Simulation summary

Within HSE06 + transition-state theory with a kT/h prefactor, a Si dangling bond (backed by three Si, a model of the Pb1 centre) near the interface of Si4O5N2/Si(001) interface (1.0 Å into the Si from interface 2, total charge 0, reaction: Si-H → bare Si + H in a nearby bond) (remark: one path at one site in one model; this method missed its lab check) is found to have a log10 of the forward rate constant (s⁻¹) from the ZPE-corrected barrier at 125 °C of -17.9 and a log10 of the forward rate constant (s⁻¹) from the ZPE-corrected barrier at 400 °C of -5.1.
a regular Si-O bond near the interface of SiO2 on the polar faces of GaN (1.3 Å into the amorphous SiO2 from interface 1, the Ga face, (0001), of GaN against SiO2, total charge 0, reaction: among the atoms of Si-O + H2, a step that breaks Ga-O and H-H and forms Ga-H and O-H) was studied in r²SCAN+rVV10 + transition-state theory with a kT/h prefactor (remark: one path at one site in one model; a more direct path may be much lower; not checked against measurements), where its log10 of the forward rate constant (s⁻¹) from the ZPE-corrected barrier at 125 °C equals -21.2, its log10 of the forward rate constant (s⁻¹) from the ZPE-corrected barrier at 400 °C equals -7.1, its log10 of the ZPE-corrected reverse rate constant in s⁻¹ at 125 °C equals -16.4 and its log10 of the ZPE-corrected reverse rate constant in s⁻¹ at 400 °C equals -4.2.
a dangling bond of Si3≡Si• type near the Si(001)/HfSiO4 interface (0.5 Å into the Si from interface 2, the lower (001) face of Si against HfSiO4, total charge +1, reaction: Si-H + H in a bond of the channel → bare Si + H2) was studied in HSE06 + transition-state theory with a kT/h prefactor (remark: one path at one site in one model; the H2 is bound to the site; this method missed its lab check), where its log10 of the forward rate constant (s⁻¹) from the ZPE-corrected barrier at 125 °C equals 4.5, its log10 of the forward rate constant (s⁻¹) from the ZPE-corrected barrier at 400 °C equals 8.1, its log10 of the ZPE-corrected reverse rate constant in s⁻¹ at 125 °C equals 6.5 and its log10 of the ZPE-corrected reverse rate constant in s⁻¹ at 400 °C equals 9.3.
Within RPBE + transition-state theory with a kT/h prefactor, an O vacancy near the interface of SiO2 on polar 4H-SiC surfaces (3.1 Å into the amorphous SiO2 from interface 1, the Si face, (0001), of 4H-SiC against SiO2, total charge 0, reaction: Si-Si + H2O → Si-OH + H-Si) (remark: one path at one site in one model; a route with other bond changes is lower; more than one step, with one saddle converged; not checked against measurements) is found to have a log10 of the forward rate constant (s⁻¹) from the ZPE-corrected barrier at 125 °C of -25.1, a log10 of the forward rate constant (s⁻¹) from the ZPE-corrected barrier at 400 °C of -9.3, a log10 of the ZPE-corrected reverse rate constant in s⁻¹ at 125 °C of -33.4 and a log10 of the ZPE-corrected reverse rate constant in s⁻¹ at 400 °C of -14.3.
Within RPBE + transition-state theory with a kT/h prefactor, a Si dangling bond (backed by two N and one O) near the interface of Si2N2O on Si(001) (3.5 Å into the amorphous Si2N2O from interface 1, total charge 0, reaction: Si• + H2 → Si-H + H) (remark: one path at one site in one model; not checked against measurements) is found to have a log10 of the forward rate constant (s⁻¹) from the ZPE-corrected barrier at 125 °C of 10.8 and a log10 of the forward rate constant (s⁻¹) from the ZPE-corrected barrier at 400 °C of 11.9.
Within HISS + transition-state theory with a kT/h prefactor, a near-interface Si dangling bond backed by three O, SiO2 on Si0.5Ge0.5(001) strained to Si (3.6 Å into the amorphous SiO2 from interface 2, total charge 0, reaction: Si• + H2 → Si-H + H) (remark: one path at one site in one model; the same calculation in HSE06 missed its lab check) is found to have a log10 of the forward rate constant (s⁻¹) from the ZPE-corrected barrier at 125 °C of 8.3, a log10 of the forward rate constant (s⁻¹) from the ZPE-corrected barrier at 400 °C of 10.4, a log10 of the ZPE-corrected reverse rate constant in s⁻¹ at 125 °C of 10.5 and a log10 of the ZPE-corrected reverse rate constant in s⁻¹ at 400 °C of 11.7.
Within RPBE + transition-state theory with a kT/h prefactor, a Si dangling bond (backed by three Si, a model of the Pb1 centre) near the interface of SiO2 on Si(001) (0.6 Å into the Si from interface 2, total charge 0, reaction: Si-H + H2O → Si-OH + H2) (remark: one path at one site in one model; not checked against measurements) is found to have a log10 of the forward rate constant (s⁻¹) from the ZPE-corrected barrier at 125 °C of -2.5 and a log10 of the forward rate constant (s⁻¹) from the ZPE-corrected barrier at 400 °C of 4.0.
a regular Si-O bond near the interface of amorphous SiO2 on amorphous InGaZnO4 (model 2) (2.1 Å into the amorphous SiO2 from interface 1, total charge 0, reaction: Si-O + a free H atom → Si• + H-O) was studied in RPBE + transition-state theory with a kT/h prefactor (remark: one path at one site in one model; an end point may not be fully relaxed; a higher saddle may be missing; more than one step, with one saddle converged; not checked against measurements), where its log10 of the forward rate constant (s⁻¹) from the ZPE-corrected barrier at 125 °C equals 3.3 and its log10 of the forward rate constant (s⁻¹) from the ZPE-corrected barrier at 400 °C equals 7.5.
Within HSE06 + transition-state theory with a kT/h prefactor, V_O near the interface of orthorhombic Hf0.5Zr0.5O2 with its (100) face on amorphous SiO2 (1.8 Å into the orthorhombic Hf0.5Zr0.5O2 from interface 1, total charge +1, reaction: H in the O vacancy → the vacancy + H on a nearby anion) (remark: one path at one site in one model; not checked against measurements) is found to have a log10 of the forward rate constant (s⁻¹) from the ZPE-corrected barrier at 125 °C of -25.1, a log10 of the forward rate constant (s⁻¹) from the ZPE-corrected barrier at 400 °C of -9.4, a log10 of the ZPE-corrected reverse rate constant in s⁻¹ at 125 °C of 10.3 and a log10 of the ZPE-corrected reverse rate constant in s⁻¹ at 400 °C of 11.6.
Within HSE06 + transition-state theory with a kT/h prefactor, a Ge dangling bond (backed by two Si and one Ge) near the interface of SiO2 on relaxed Si0.75Ge0.25(001) (0.9 Å into the Si0.75Ge0.25 from interface 1, total charge +1, reaction: Ge-H + H on an anion → bare Ge + H2) (remark: one path at one site in one model; the reactants have a lower arrangement; this method missed its lab check) is found to have a log10 of the forward rate constant (s⁻¹) from the ZPE-corrected barrier at 125 °C of 10.4 and a log10 of the forward rate constant (s⁻¹) from the ZPE-corrected barrier at 400 °C of 11.7.
an As dangling bond (backed by one Al, one Ga and one In) near the interface of Al2O3 on As-terminated In0.5Ga0.5As(001) (1.1 Å into the In0.5Ga0.5As from interface 1, the upper As-terminated (001) face of In0.5Ga0.5As against Al2O3, total charge +1, reaction: As-H + H in a bond of the channel → bare As + H2) was studied in HISS + transition-state theory with a kT/h prefactor (remark: one path at one site in one model; the bonds that change differ from those named; not checked against measurements), where its log10 of the forward rate constant (s⁻¹) from the ZPE-corrected barrier at 125 °C equals -6.5, its log10 of the forward rate constant (s⁻¹) from the ZPE-corrected barrier at 400 °C equals 1.6, its log10 of the ZPE-corrected reverse rate constant in s⁻¹ at 125 °C equals -2.5 and its log10 of the ZPE-corrected reverse rate constant in s⁻¹ at 400 °C equals 4.0.
non-defect Ga-O bond near the interface of a-InGa3Zn2O8 covered by a-HfO2 (2.2 Å into the amorphous InGa3Zn2O8 from interface 1, total charge 0, reaction: Ga-O + NH3 → Ga-NH2 + H-O) was studied in HISS + transition-state theory with a kT/h prefactor (remark: one path at one site in one model; an end point may not be fully relaxed; more than one step, with one saddle converged; not checked against measurements), where its log10 of the forward rate constant (s⁻¹) from the ZPE-corrected barrier at 125 °C equals -2.1 and its log10 of the forward rate constant (s⁻¹) from the ZPE-corrected barrier at 400 °C equals 4.3.
Within HSE06 + transition-state theory with a kT/h prefactor, O vacancy near the amorphous HfO2/amorphous InGaZnO4 interface (0.0 Å into the amorphous HfO2 from interface 1, total charge +2, reaction: H in the O vacancy + H on a nearby anion → the vacancy + H2) (remark: one path at one site in one model; may include a change elsewhere in the stack; not checked against measurements) is found to have a log10 of the forward rate constant (s⁻¹) from the ZPE-corrected barrier at 125 °C of -3.9 and a log10 of the forward rate constant (s⁻¹) from the ZPE-corrected barrier at 400 °C of 3.2.
a N3≡Ga• dangling bond near the HfO2/GaN(0001) interface (0.7 Å into the GaN from interface 1, the Ga face, (0001), of GaN against HfO2, total charge +1, reaction: Ga-H + H on an anion → bare Ga + H2) was studied in HSE06 + transition-state theory with a kT/h prefactor (remark: one path at one site in one model; not checked against measurements), where its log10 of the forward rate constant (s⁻¹) from the ZPE-corrected barrier at 125 °C equals 4.5, its log10 of the forward rate constant (s⁻¹) from the ZPE-corrected barrier at 400 °C equals 8.1, its log10 of the ZPE-corrected reverse rate constant in s⁻¹ at 125 °C equals 8.3 and its log10 of the ZPE-corrected reverse rate constant in s⁻¹ at 400 °C equals 10.4.
Within r²SCAN+rVV10 + transition-state theory with a kT/h prefactor, an O(Hf)2 dangling-bond defect near the a-HfO2/ML-WS2 interface (1.1 Å into the amorphous HfO2 from interface 2, total charge 0, reaction: O-H + H′2 → O-H′ + HH′) (remark: one path at one site in one model; not checked against measurements) is found to have a log10 of the forward rate constant (s⁻¹) from the ZPE-corrected barrier at 125 °C of -20.7, a log10 of the forward rate constant (s⁻¹) from the ZPE-corrected barrier at 400 °C of -6.8, a log10 of the ZPE-corrected reverse rate constant in s⁻¹ at 125 °C of -20.7 and a log10 of the ZPE-corrected reverse rate constant in s⁻¹ at 400 °C of -6.8.
Within RPBE + transition-state theory with a kT/h prefactor, a Si DB (back bonds: 2 Ge, 1 Si) near the HfO2/SiO2/Si0.75Ge0.25(001) interface (Si0.75Ge0.25 pseudomorphic to Si) (0.6 Å into the Si0.75Ge0.25 from interface 4, the lower (001) face of Si0.75Ge0.25 against SiO2, total charge 0, reaction: Si• + H2O → Si-OH + H) (remark: one path at one site in one model; the released atom ends up bonded, not free; may include a change elsewhere in the stack; not checked against measurements) is found to have a log10 of the forward rate constant (s⁻¹) from the ZPE-corrected barrier at 125 °C of 0.9, a log10 of the forward rate constant (s⁻¹) from the ZPE-corrected barrier at 400 °C of 6.0, a log10 of the ZPE-corrected reverse rate constant in s⁻¹ at 125 °C of 1.2 and a log10 of the ZPE-corrected reverse rate constant in s⁻¹ at 400 °C of 6.2.
a threefold-coordinated Si atom with one dangling bond and three N neighbours, near the interface between Si3N4 and the polar faces of Al0.25Ga0.75N (5.1 Å into the amorphous Si3N4 from interface 2, the N face, (000-1), of Al0.25Ga0.75N against Si3N4, total charge +1, reaction: Si-H + H on an anion → bare Si + H2) was studied in r²SCAN + transition-state theory with a kT/h prefactor (remark: one path at one site in one model; the H2 is bound to the site; the reactants have a lower arrangement; not checked against measurements), where its log10 of the forward rate constant (s⁻¹) from the ZPE-corrected barrier at 125 °C equals -8.1 and its log10 of the forward rate constant (s⁻¹) from the ZPE-corrected barrier at 400 °C equals 0.7.
an O vacancy near the interface of amorphous Al2O3 on β-Ga2O3(-201) (1.1 Å into the amorphous Al2O3 from interface 1, total charge 0, reaction: the O vacancy + H2 → 2 H on its cations) was studied in r²SCAN+rVV10 + transition-state theory with a kT/h prefactor (remark: one path at one site in one model; not checked against measurements), where its log10 of the forward rate constant (s⁻¹) from the ZPE-corrected barrier at 125 °C equals 8.6, its log10 of the forward rate constant (s⁻¹) from the ZPE-corrected barrier at 400 °C equals 10.6, its log10 of the ZPE-corrected reverse rate constant in s⁻¹ at 125 °C equals -19.4 and its log10 of the ZPE-corrected reverse rate constant in s⁻¹ at 400 °C equals -6.0.
an O vacancy near the interface of amorphous HfO2 on amorphous In2O3 (5.4 Å into the amorphous HfO2 from interface 1, total charge +1, reaction: H in the O vacancy → the vacancy + H on a nearby anion) was studied in HISS + transition-state theory with a kT/h prefactor (remark: one path at one site in one model; an end point may not be fully relaxed; not checked against measurements), where its log10 of the forward rate constant (s⁻¹) from the ZPE-corrected barrier at 125 °C equals -18.6 and its log10 of the forward rate constant (s⁻¹) from the ZPE-corrected barrier at 400 °C equals -5.5.
a two-Si-backed N dangling-bond trap near the Si3N4-on-Si(001) interface (1.6 Å into the amorphous Si3N4 from interface 1, total charge 0, reaction: N• + H2 → N-H + H) was studied in r²SCAN+rVV10 + transition-state theory with a kT/h prefactor (remark: one path at one site in one model; the bonds that change differ from those named; not checked against measurements), where its log10 of the forward rate constant (s⁻¹) from the ZPE-corrected barrier at 125 °C equals -1.2, its log10 of the forward rate constant (s⁻¹) from the ZPE-corrected barrier at 400 °C equals 4.8, its log10 of the ZPE-corrected reverse rate constant in s⁻¹ at 125 °C equals 3.9 and its log10 of the ZPE-corrected reverse rate constant in s⁻¹ at 400 °C equals 7.8.
Within HISS + transition-state theory with a kT/h prefactor, non-defect Zn-O bond near the interface of a-InGaZn4O7 covered by a-HfO2 (0.2 Å into the amorphous HfO2 from interface 1, total charge 0, reaction: among the atoms of Zn-O + HF, a step that breaks Zn-O, Zn-O, Hf-O, Hf-F, Hf-O, Hf-O, Hf-F, Hf-O and O-H and forms Ga-O, Hf-O, Hf-O, Hf-O, Hf-F, Hf-F and O-H) (remark: one path at one site in one model; a more direct path may be much lower; not checked against measurements) is found to have a log10 of the forward rate constant (s⁻¹) from the ZPE-corrected barrier at 125 °C of -7.6, a log10 of the forward rate constant (s⁻¹) from the ZPE-corrected barrier at 400 °C of 1.0, a log10 of the ZPE-corrected reverse rate constant in s⁻¹ at 125 °C of -4.2 and a log10 of the ZPE-corrected reverse rate constant in s⁻¹ at 400 °C of 3.0.
a Ge DB (Ge_2Si back-bonded) near SiO2/relaxed Si0.25Ge0.75(001) (0.5 Å into the Si0.25Ge0.75 from interface 2, total charge +1, reaction: Ge-H + H on an anion → bare Ge + H2) was studied in r²SCAN + transition-state theory with a kT/h prefactor (remark: one path at one site in one model; the same calculation in HSE06 missed its lab check), where its log10 of the forward rate constant (s⁻¹) from the ZPE-corrected barrier at 125 °C equals 8.3, its log10 of the forward rate constant (s⁻¹) from the ZPE-corrected barrier at 400 °C equals 10.4, its log10 of the ZPE-corrected reverse rate constant in s⁻¹ at 125 °C equals 9.0 and its log10 of the ZPE-corrected reverse rate constant in s⁻¹ at 400 °C equals 10.8.
Within HISS + transition-state theory with a kT/h prefactor, regular Ge-Ge bond near the GeO2/Ge(001) interface (1.1 Å into the Ge from interface 1, total charge 0, reaction: among the atoms of Ge-Ge + NH3, a step that breaks Ge-Ge, Ge-Ge, Ge-N and N-H and forms Ge-H, Ge-N and Ge-H) (remark: one path at one site in one model; a more direct path may be much lower; not checked against measurements) is found to have a log10 of the forward rate constant (s⁻¹) from the ZPE-corrected barrier at 125 °C of -27.2, a log10 of the forward rate constant (s⁻¹) from the ZPE-corrected barrier at 400 °C of -10.6, a log10 of the ZPE-corrected reverse rate constant in s⁻¹ at 125 °C of 6.2 and a log10 of the ZPE-corrected reverse rate constant in s⁻¹ at 400 °C of 9.1.
O vacancy near the amorphous ZrO2/amorphous SiO2 interface (0.8 Å into the amorphous SiO2 from interface 1, total charge +1, reaction: H in the O vacancy → the vacancy + H on a nearby anion) was studied in HISS + transition-state theory with a kT/h prefactor (remark: one path at one site in one model; not checked against measurements), where its log10 of the forward rate constant (s⁻¹) from the ZPE-corrected barrier at 125 °C equals -1.3, its log10 of the forward rate constant (s⁻¹) from the ZPE-corrected barrier at 400 °C equals 4.7, its log10 of the ZPE-corrected reverse rate constant in s⁻¹ at 125 °C equals -8.8 and its log10 of the ZPE-corrected reverse rate constant in s⁻¹ at 400 °C equals 0.3.